Simulation summary

- orthorhombic Sc3SeS2(100) surface [No. 71], 5.5 Å slab: LDA work function 3.04 eV
- trigonal CoNi(10-11) surface [No. 164], 4.1 Å slab: r²SCAN work function 4.38 eV
- tetragonal Ti2W(110) surface [No. 139], 9.0 Å slab: optB88-vdW work function 4.72 eV
- VPdTe4, sheet: HISS (remark: doubtful: this k-mesh is coarse for a metal) work function 4.76 eV
- tetragonal V3Rh2(110) surface [No. 139], 8.3 Å slab: r²SCAN work function 4.67 eV
- tetragonal Hf6FeNi(100) surface [No. 139], 4.5 Å slab: r²SCAN work function 3.78 eV
- rhombohedral Ti2Pt3Zn2(0001) surface [No. 166], 13.2 Å slab: LDA work function 4.74 eV
- tetragonal Ta8Rh(110) surface [No. 139], 13.6 Å slab: EV93 work function 4.32 eV